intermetallic Hf₄PdCd in C2/m, No. 12, (100) surface plane, 5.9 Å slab; r²SCAN (remark: doubtful: it includes the strain energy of another functional's geometry); surface energy γ: 2.87 J/m^2
intermetallic TaNbRu₂ in P4/mmm, No. 123, (110) surface plane, 6.5 Å slab; PET-OMat-S (machine-learned potential); surface energy γ: 2.36 J/m^2
Si₂CGe in R3m, No. 160, (112̄0) surface plane, 5.2 Å slab; PET-OMat-S (machine-learned potential); surface energy γ: 0.71 J/m^2
intermetallic NbW in Cmmm, No. 65, (100) surface plane, 8.0 Å slab; WC; surface energy γ: 3.65 J/m^2
rock-salt TiN in Fm3̄m, No. 225, (001) surface plane, 4.2 Å slab; PBEsol; surface energy γ: 1.58 J/m^2
zirconium aluminum nitride Zr₂AlN₃ in I4/mmm, No. 139, (001) surface plane, 20.0 Å slab; PET-OMat-S (machine-learned potential); surface energy γ: 1.19 J/m^2
K3Sb in P63/mmc, (0001) surface, 16.0 Å film; PET-OMat-S (machine-learned potential); surface energy γ: 0.17 J/m^2
α-WSi₂, (110) surface plane, 6.8 Å slab; PET-OMat-S (machine-learned potential); surface energy γ: 2.08 J/m^2
Ru2CoNi3Al6 in Cmmm, (010) surface, 6.2 Å film; r2SCAN+rVV10; surface energy γ: 2.28 J/m^2
intermetallic NiCu₂ in Fm3̄m, No. 225, (111) surface plane, 15.9 Å slab; PBE; surface energy γ: 1.02 J/m^2
gallium aluminum nitride GaAlN₂ in P3m1, No. 156, (112̄0) surface plane, 7.9 Å slab; PBEsol; surface energy γ: 2.14 J/m^2
Cd2SeTe in P4/nmm, (100) surface, 6.3 Å film; PET-OMat-S (machine-learned potential); surface energy γ: 0.38 J/m^2
beta-MoB in Cmcm, (001) surface, 9.2 Å film; PBEsol; surface energy γ: 3.85 J/m^2
NiCoGeSi in P2₁, No. 4, (100) surface plane, 9.1 Å slab; SevenNet-l3i5 (machine-learned potential); surface energy γ: 0.71 J/m^2
manganese ruthenium phosphide MnRuP₂ in P2₁/m, No. 11, (001) surface plane, 6.0 Å slab; PBEsol (remark: doubtful); surface energy γ: 2.39 J/m^2
cubic PdSe₂, (010) surface plane, 9.4 Å slab; SevenNet-l3i5 (machine-learned potential); surface energy γ: 0.04 J/m^2
NbCo3 in P63/mmc, (0001) surface, 4.1 Å film; PBE; surface energy γ: 2.56 J/m^2
Ge₃C in P6̄m2, No. 187, (112̄0) surface plane, 7.2 Å slab; PBE (remark: doubtful: it includes the strain energy of another functional's geometry); surface energy γ: -0.11 J/m^2
intermetallic PtNiCu₂ in C2/m, No. 12, (010) surface plane, 5.3 Å slab; PBEsol; surface energy γ: 2.32 J/m^2
face-centered cubic Cd, (001) surface plane, 9.0 Å slab; revPBE+D3(BJ); surface energy γ: 1.02 J/m^2 [observed: Cd (phase not stated): mean surface energy 0.675 J/m² (563 to 573 K)]
rhombohedral perovskite AlBiO₃, (112̄0) surface plane, 10.8 Å slab; PBE; surface energy γ: 1.08 J/m^2
CuPt-ordered InGaAs2 in R3m, (11-20) surface, 10.4 Å film; r2SCAN+D4 (remark: doubtful: it includes the strain energy of another functional's geometry); surface energy γ: 0.69 J/m^2
intermetallic LiBeIrCu in F4̄3m, No. 216, (110) surface plane, 3.9 Å slab; SevenNet-l3i5 (machine-learned potential); surface energy γ: 1.22 J/m^2
KSbS₂ in C2/c, No. 15, (001) surface plane, 5.9 Å slab; MACE-MPA-0 (machine-learned potential); surface energy γ: 0.11 J/m^2